DFT results

crystal	system	functional	remark	result
free pair of neutral ruthenium and silver atoms	unrestricted formalism, lowest electronic state obtained	scalar-relativistic MP2	less sure, as one determinant describes the pair poorly; unlike r2SCAN's	number of spin-up minus spin-down electrons with the atoms 0.5 Å apart 3
free pair of neutral iron and zirconium atoms	unrestricted formalism, lowest electronic state obtained	scalar-relativistic r²SCAN	-	number of spin-up minus spin-down electrons with the atoms 0.25 Å apart 0.00; number of spin-up minus spin-down electrons with the atoms 0.3 Å apart 2; number of spin-up minus spin-down electrons with the atoms 0.35 Å apart 2; number of spin-up minus spin-down electrons with the atoms 0.4 Å apart 2; number of spin-up minus spin-down electrons with the atoms 0.45 Å apart 2; number of spin-up minus spin-down electrons with the atoms 0.5 Å apart 2
free pair of neutral cesium and bismuth atoms	unrestricted formalism, lowest electronic state obtained	scalar-relativistic r²SCAN	spin-contaminated, so the true ground state's may differ	number of spin-up minus spin-down electrons with the atoms 0.7 Å apart 0.00
free pair of neutral aluminum and arsenic atoms	unrestricted formalism, lowest electronic state obtained	scalar-relativistic MP2	unlike r2SCAN's	number of spin-up minus spin-down electrons with the atoms 0.3 Å apart 0.00; number of spin-up minus spin-down electrons with the atoms 0.35 Å apart 0.00; number of spin-up minus spin-down electrons with the atoms 2 Å apart 0.00
free pair of neutral carbon and thallium atoms	unrestricted formalism, lowest electronic state obtained	scalar-relativistic r²SCAN	-	number of spin-up minus spin-down electrons with the atoms 0.5 Å apart 1; number of spin-up minus spin-down electrons with the atoms 0.6 Å apart 1; number of spin-up minus spin-down electrons with the atoms 0.7 Å apart 1; number of spin-up minus spin-down electrons with the atoms 0.8 Å apart 1; number of spin-up minus spin-down electrons with the atoms 0.9 Å apart 1; number of spin-up minus spin-down electrons with the atoms 1 Å apart 1
free pair of neutral sodium and rhodium atoms	unrestricted formalism, lowest electronic state obtained	scalar-relativistic PBE0	unlike r2SCAN's	number of spin-up minus spin-down electrons with the atoms 0.2 Å apart 0.00; number of spin-up minus spin-down electrons with the atoms 0.25 Å apart 0.00
free pair of neutral lead and bismuth atoms	unrestricted formalism, lowest electronic state obtained	scalar-relativistic CCSD(T)	unlike r2SCAN's	number of spin-up minus spin-down electrons with the atoms 0.9 Å apart 3
an isolated pair of neutral Li and Lu atoms	lowest electronic state found, spin-unrestricted	scalar-relativistic r²SCAN	-	number of spin-up minus spin-down electrons with the atoms 0.4 Å apart 2; number of spin-up minus spin-down electrons with the atoms 0.45 Å apart 2; number of spin-up minus spin-down electrons with the atoms 0.5 Å apart 2; number of spin-up minus spin-down electrons with the atoms 0.6 Å apart 2; number of spin-up minus spin-down electrons with the atoms 0.7 Å apart 2; number of spin-up minus spin-down electrons with the atoms 0.8 Å apart 2
free pair of neutral oxygen and tungsten atoms	unrestricted formalism, lowest electronic state obtained	scalar-relativistic r²SCAN	-	number of spin-up minus spin-down electrons with the atoms 0.2 Å apart 0.00; number of spin-up minus spin-down electrons with the atoms 0.25 Å apart 0.00; number of spin-up minus spin-down electrons with the atoms 0.3 Å apart 0.00; number of spin-up minus spin-down electrons with the atoms 0.35 Å apart 0.00; number of spin-up minus spin-down electrons with the atoms 0.4 Å apart 0.00; number of spin-up minus spin-down electrons with the atoms 0.45 Å apart 0.00
an isolated pair of neutral Nb and I atoms	lowest electronic state found, spin-unrestricted	scalar-relativistic ωB97M-V	unlike r2SCAN's	number of spin-up minus spin-down electrons with the atoms 1.5 Å apart 2; number of spin-up minus spin-down electrons with the atoms 1.6 Å apart 2; number of spin-up minus spin-down electrons with the atoms 1.8 Å apart 2; number of spin-up minus spin-down electrons with the atoms 2 Å apart 2
free pair of neutral beryllium and strontium atoms	unrestricted formalism, lowest electronic state obtained	scalar-relativistic CCSD(T)	less sure, as one determinant describes the pair poorly; unlike r2SCAN's	number of spin-up minus spin-down electrons with the atoms 2.6 Å apart 0.00
free pair of neutral gallium and bismuth atoms	unrestricted formalism, lowest electronic state obtained	scalar-relativistic MP2	unlike r2SCAN's	number of spin-up minus spin-down electrons with the atoms 2.2 Å apart 0.00
free pair of neutral fluorine and lead atoms	unrestricted formalism, lowest electronic state obtained	scalar-relativistic ωB97M-V	unlike r2SCAN's	number of spin-up minus spin-down electrons with the atoms 0.35 Å apart 3; number of spin-up minus spin-down electrons with the atoms 0.9 Å apart 1
free pair of neutral cobalt and osmium atoms	unrestricted formalism, lowest electronic state obtained	scalar-relativistic MP2	unlike r2SCAN's	number of spin-up minus spin-down electrons with the atoms 1.5 Å apart 1
an isolated pair of neutral F and I atoms	lowest electronic state found, spin-unrestricted	scalar-relativistic r²SCAN	-	number of spin-up minus spin-down electrons with the atoms 1.8 Å apart 0.00
free pair of neutral sodium and arsenic atoms	unrestricted formalism, lowest electronic state obtained	scalar-relativistic Hartree-Fock	unlike r2SCAN's	number of spin-up minus spin-down electrons with the atoms 0.6 Å apart 2